First-principles data

Ni5O2(OH)4F2 (P2/m)
functional: r²SCAN+U
area-weighted mean surface energy from the Wulff construction: 0.53 J m-2
percentage of total facet area from the dominant form in the equilibrium morphology: 32 %
flatness of the Wulff construction: 1.28
elongation of the Wulff shape: 1.9
Wulff crystal sphericity: 0.83
formation energy ΔEf for a 5 nm crystallite: -1.345 eV/atom

CaMgTeSe (P63mc)
functional: HSE06
calculated Eg: 2.52 eV